Simulation summary

1. rutile GeO2 (P4_2/mnm), defect pair of a substitutional Si impurity at the Ge site and the H interstitial, in the q = +1 charge state: r2SCAN meta-GGA Bader charge of Ge (one atom 3.0 Å from the defect's centre) 2.58 e, Bader charge of O (mean over 2 atoms 3.1 Å from the defect's centre) -1.30 e, Bader charge of Ge (one atom 3.6 Å from the defect's centre) 2.58 e, Bader charge of O (one atom 3.6 Å from the defect's centre) -1.28 e, Bader charge of O (mean over 2 atoms 3.7 Å from the defect's centre) -1.29 e
2. Ge-I, defect pair of a monovacancy and the H interstitial, at the measured lattice, charge -1, atom: Ge with 1 H at 1.54 Å and 3 Ge at 2.43 to 2.44 Å, 1.5 Å from the defect: r2SCAN meta-GGA (remark: the ground state's spin is unsure) Bader charge of Ge (ground state) 0.25 e, change in the Bader charge of Ge (from the perfect crystal) 0.25 e
3. (2×1)-reconstructed Si0.5Ge0.5(100) with each dimer atom capped by a single H, surface Ge atom (bonded to H, Si and Ge, and to O of the adsorbate; level with the adsorbate-free surface's top heavy atom) beside reacted O3 (split into O (on Si) and O2 (on Ge and Si)), 0.82 nm⁻² coverage: r2SCAN on r2SCAN+rVV10 geometries (remark: one random arrangement of the alloy; other products may be lower) Bader charge of Ge (ground state) 0.76 e, Bader charge of Ge (with the core hole, counting its charge) 0.51 e